Simulation summary

Compound & Space group & System & Functional & Remark & Result & experiment \\
\hline
hexagonal FeZr6Te2 & P-62m, no. 189 & - & r2SCAN & - & maximum atomic magnetic moment μ_max 1.81 Bohr magnetons; spontaneous magnetization 0.08 T; absolute value of the spin polarization at E_F 3 % & - \\
monoclinic Co2Mn2Mg3H12 & Pm, no. 6 & - & r2SCAN & - & volume 8.0 A^3/atom & - \\
trigonal Al2NiFeSi & P3m1, no. 156 & - & r2SCAN & - & volume 13.1 A^3/atom & - \\
triclinic potassium pentafluoromanganate(III) & P-1, no. 2 & - & PBEsol & the magnetic order is undecided & net spin moment 0.50 μB/atom & - \\
RbNaCdSe2 & Pnma & - & r2SCAN+rVV10 & - & net spin moment 0.00 μB/atom & - \\
monoclinic RhCuRb2Cl6 & C2/c, no. 15 & - & HSEsol & - & enthalpy of formation -1.37 eV/atom & - \\
cubic perovskite HfEuO3 & - & - & PBE & - & volume 14.2 A^3/atom & - \\
hexagonal AgSmGe & P-62m, no. 189 & - & PBE & - & volumetric mass density 8.38 g/cm³; formation energy ΔE_cp relative to the most competing phases -69 meV atom⁻¹; DOS(E_F) 0.13 per eV per atom & - \\
MgNi3Be2 & P6/mmm & - & r2SCAN & - & volume 11.2 A^3/atom & - \\
trigonal Mo2LuCsO8 & P-3m1, no. 164 & - & HSE06 & - & volume 21.5 A^3/atom & - \\
perovskite potassium nickel trifluoride & - & - & PBE & - & maximum atomic magnetic moment μ_max 1.56 Bohr magnetons; spontaneous magnetization 0.00 T & ordered moment = 2.2 μB (cubic, for Ni, 4.2 K) \\
tetragonal Fe2LiOF5 & I4_1md, no. 109 & - & r2SCAN+U & - & volumetric mass density 3.93 g/cm³; formation energy ΔE_cp relative to the most competing phases 2 meV atom⁻¹ & - \\
cubic OsRuV2 & Fm-3m, no. 225 & - & r2SCAN & - & bulk modulus B_0 273 GPa & - \\
low-cristobalite aluminum phosphate & C222_1, no. 20 & - & r2SCAN+U & - & volumetric mass density 2.30 g/cm³; formation energy ΔE_cp relative to the most competing phases 7 meV atom⁻¹ & density = 2.28 g/cm³ (orthorhombic (pseudotetragonal), calculated from X-ray cell) \\
tetragonal Ni4TaHf2 & I4/mmm, no. 139 & - & r2SCAN & - & calculated band gap E_g 0.00 eV & - \\
rhombohedral NbBa2TlO6 & R-3, no. 148 & - & HSE06 & - & ε_∞ 4.70; minimum optical phonon frequency at q = 0 -18 1/cm; highest Γ-point phonon frequency including LO–TO splitting 792 1/cm & - \\
tetragonal lithium strontium vanadate & I-4, no. 82 & - & r2SCAN & - & volumetric mass density 3.63 g/cm³; formation energy ΔE_cp relative to the most competing phases 37 meV atom⁻¹; crystal binding energy relative to isolated atoms 5.64 eV/atom & - \\
CaAl2P2 & P63/mmc & - & HSE06 & - & net spin moment 0.00 μB/atom & - \\
hexagonal SnNaAs & P6_3mc, no. 186 & - & PBE & - & enthalpy of formation -0.30 eV/atom & - \\
trigonal Au2MgO6 & P-31m, no. 162 & - & r2SCAN+rVV10 & - & enthalpy of formation -0.56 eV/atom & - \\
tetragonal WCrBa2O6 & I4/mmm, no. 139 & - & r2SCAN+U & - & calculated band gap E_g 0.76 eV & - \\
tetragonal Th2Sb & I4/mcm, no. 140 & - & r2SCAN & - & bulk modulus B_0 79 GPa & - \\
monoclinic VFeNiO5 & C2/c, no. 15 & - & PBE+U & - & volumetric mass density 4.09 g/cm³ & - \\
trigonal ZrFe4N5 & P3m1, no. 156 & - & r2SCAN & - & volumetric mass density 5.62 g/cm³; formation energy ΔE_cp relative to the most competing phases 49 meV atom⁻¹; crystal binding energy relative to isolated atoms 5.31 eV/atom; DOS(E_F) 0.09 per eV per atom & - \\
monoclinic SnMgLi2Se4 & P2/m, no. 10 & - & r2SCAN+rVV10 & - & volumetric mass density 4.75 g/cm³; formation energy ΔE_cp relative to the most competing phases 27 meV atom⁻¹; crystal binding energy relative to isolated atoms 3.48 eV/atom & SnMgLi2Se4 (orthorhombic): density = 3.867 g/cm³ (calculated from X-ray cell) \\
Ba3Mn2O8 & R-3m & element: Mn & r2SCAN+U & - & principal EFG component V_zz at Mn 0.67 10²¹ V/m²; asymmetry parameter of the electric field gradient at the manganese site 0.00; C_Q(⁵⁵Mn) 5.35 MHz; frequency of the highest ⁵⁵Mn nuclear quadrupole resonance line 1.60 MHz & - \\
rhombohedral UGd2O5 & R-3m, no. 166 & - & r2SCAN & - & volume 14.0 A^3/atom & - \\
Fe3Ge2B & P6/mmm & - & r2SCAN & - & enthalpy of formation 0.04 eV/atom & - \\
HgCdAsBr & P2/m & - & HSE06 & - & calculated band gap E_g 1.68 eV & - \\
hexagonal OsV3Zr2 & P6_3/mmc, no. 194 & - & r2SCAN & - & net spin moment 0.00 μB/atom & - \\
monoclinic NiCrO5As & C2/c, no. 15 & - & a test of r2SCAN+U's magnetic order (no splitting calculated) & - & HSE06-calculated average altermagnetic (AM) splitting of opposite-spin bands 0.000 eV & - \\
tetragonal MoBaO2F & P4/mmm, no. 123 & - & PBE & - & maximum atomic magnetic moment μ_max 1.21 Bohr magnetons; spontaneous magnetization 0.00 T; absolute value of the spin polarization at E_F 0.0 %; energy of the lowest non-ferromagnetic order relative to the ferromagnetic state -81 meV per magnetic atom & - \\